Calculated properties

Crystal & Symmetry & System & measured & Functional & Remark & K$_{0}$ [GPa] \\
\hline
AgCd$_{2}$AlS$_{4}$ & I-42m & - & - & r2SCAN & - & 65 \\
LaCoPtSi$_{2}$ & P4/nmm & - & - & r2SCAN & - & 138 \\
In5SiS4 & I4/m & - & - & PET-OMAD-S (machine-learned potential) & - & 61 \\
double perovskite Ba$_{2}$ZnWO$_{6}$ & - & - & - & PET-OMAD-S (machine-learned potential) & - & 135 \\
La4ZrN5 & I4/m & - & - & PBEsol & - & 144 \\
Ta$_{2}$Ti$_{2}$WRu$_{3}$ & P4mm & - & - & PBEsol & - & 244 \\
Mo$_{2}$FePt$_{9}$ & P4/mmm & in the Cr$_{2}$FePt$_{9}$ lattice & - & PET-OMat-S (machine-learned potential) & - & 232 \\
Mo$_{4}$AlSn & I422 & - & - & r2SCAN & - & 171 \\
Ta$_{2}$TiSiC$_{4}$ & P3m1 & - & - & PET-MAD-S 1.6 (machine-learned potential) & - & 197 \\
Li$_{4}$PtO$_{4}$ & I4/m & - & - & HSE06 & doubtful: it relaxed to a cell whose proportions differ from the given one's by over 8% & 68 \\
Ni$_{6}$AgAl$_{2}$ & Fmmm & - & - & PET-OMat-S (machine-learned potential) & - & 166 \\
La$_{2}$RhPdB$_{2}$N$_{2}$ & P-4m2 & - & - & HSE12 & - & 166 \\
SrLaRu2Si2 & P4mm & - & - & PET-OMAD-S (machine-learned potential) & - & 56 \\
HgS & R3m & on the lattice of CdS & unstrained HgS (cinnabar): bulk modulus 19.4 GPa (isothermal, powder XRD) & PET-OMat-S (machine-learned potential) & - & 58 \\
CoPd$_{5}$Ni$_{6}$ & Pmm2 & - & - & MACE-MPA-0 (machine-learned potential) & - & 176 \\
Hf$_{4}$TiBN$_{4}$ & I4/m & - & - & MACE-MPA-0 (machine-learned potential) & - & 263 \\